{"compound": "ThMn2Si2", "space_group": "I4/mmm", "system": "spins up-up-down", "method": "HSEsol", "total magnetic moment per atom [μ_B/atom]": 0.29}
{"compound": "Ca2NiO4", "space_group": "Fd-3m, no. 227", "system": "in the Sr2NiO4 lattice", "method": "DFT-r2SCAN", "total magnetic moment per atom [μ_B/atom]": 0.57}
{"compound": "Co2AgAl3", "space_group": "P3m1, no. 156", "system": "in the Co2CuAl3 lattice", "method": "v2-sregTM", "total magnetic moment per atom [μ_B/atom]": 0.54}
{"compound": "GdOH", "space_group": "R-3m, no. 166", "method": "r²SCAN+SOC", "total magnetic moment per atom [μ_B/atom]": 2.33}
{"compound": "MnZnGa4O8", "space_group": "F-43m, no. 216", "method": "DFT-HSE06", "total magnetic moment per atom [μ_B/atom]": 0.36}
{"compound": "TiAlO3", "space_group": "Pnma, no. 62", "system": "(001)-plane biaxial strain: +1.5%", "method": "DFT-r2SCAN", "total magnetic moment per atom [μ_B/atom]": 0.20}
{"compound": "Ca2HfFeO6", "space_group": "Fm-3m", "method": "WC", "total magnetic moment per atom [μ_B/atom]": 0.20}
{"compound": "Ti3Ru4Ni2Al3", "space_group": "P-3m1, no. 164", "system": "P-3m1 atomic arrangement with 33% mixed pairs", "method": "DFT-r2SCAN", "total magnetic moment per atom [μ_B/atom]": 0.09}
{"compound": "AgCoCl3", "space_group": "Cmc21", "method": "r²SCAN+D3(BJ)", "total magnetic moment per atom [μ_B/atom]": 0.60}
{"compound": "RbCeS2", "space_group": "R-3m", "system": "+4.5% shear strain between [11-20] and [0001]", "method": "DFT-PBEsol", "total magnetic moment per atom [μ_B/atom]": 0.25}
{"compound": "UPt4B", "space_group": "P6/mmm, no. 191", "method": "TM", "total magnetic moment per atom [μ_B/atom]": 0.36}
{"compound": "Zr2IrCo", "space_group": "R-3m, no. 166", "system": "strained +0.75% in shear between [110] and [001]", "method": "DFT-r2SCAN", "total magnetic moment per atom [μ_B/atom]": 0.00}
{"compound": "OsTlCl6", "space_group": "R-3m, no. 166", "method": "DFT-PBEsol", "total magnetic moment per atom [μ_B/atom]": 0.00}
{"compound": "CoNi2Cu3Al6", "space_group": "Pm", "method": "BLYP", "total magnetic moment per atom [μ_B/atom]": 0.02}
{"compound": "CaCuCl6", "space_group": "R-3, no. 148", "method": "DFT-r2SCAN", "total magnetic moment per atom [μ_B/atom]": 0.16}
{"compound": "Co3Pt2PdNi2", "space_group": "Pmmm, no. 47", "system": "+2.4% [001] uniaxial strain", "method": "MS1", "total magnetic moment per atom [μ_B/atom]": 1.08}